Simulation summary

compound, symmetry, method, result
Pb3Yb5, P63/mcm, r2SCAN, electric field gradient V_zz at Pb 23.5 ×10²¹ V/m²; asymmetry parameter of the electric field gradient at Pb 0.44
Rb2In2B2P4O18H2, P-1, r2SCAN, electric field gradient V_zz at Rb -2.66 ×10²¹ V/m²; asymmetry parameter of the electric field gradient at Rb 0.99; size of the Rb NMR quadrupolar coupling C_Q 8.59 MHz; position of the highest-frequency peak in the rubidium NQR spectrum 4.95 MHz; electric field gradient V_zz at In 2.28 ×10²¹ V/m²; asymmetry parameter of the electric field gradient at In 0.61